DFT results

| Formula | System | Functional | Remark | Result |
|---|---|---|---|---|
| amorphous SiO2 with 4.1×10¹⁴ OH/cm² | reaction O-H* + Ru(EtCp)(dmpd) → O-Ru(EtCp)* + Hdmpd (Ru(EtCp)(dmpd) = (2,4-dimethylpentadienyl)(ethylcyclopentadienyl)ruthenium) at a full inhibitor layer of (dimethylamino)trimethylsilane (bound by SiMe3(NMe2) + H* → SiC3H9* + C2H7N; 2.8 per nm²), 1.45 nm² cell, gas at 10 Pa | transition-state theory on optB88-vdW//r2SCAN+rVV10 | not checked against measurements; from a constrained structure, not a true saddle; one patch of a glass that a learned potential made; the slab has a lower form; with estimated vibrations | Arrhenius activation energy of the reaction from the adsorbed state at 250 °C 2.52 eV; log10 of the first-order rate constant for reaction of the adsorbed species, in s⁻¹, at 250 °C -10.9; log10 of the back-reaction rate constant in s⁻¹ at 250 °C 8.4; log10 of the reaction probability per surface collision at 250 °C -23.3 |
| substitutional H on an O site (H_O) in low-density amorphous InGaZnO4 (4.75 g/cm³) | mean over sites | DD-PBE0 | a learned potential made the glass; not checked against measurements | lowest single-hop barrier from metal-bound H to hydroxyl, charge state +1 1.35 eV; lowest barrier for a single H hop between metal atoms, charge state +1 1.65 eV |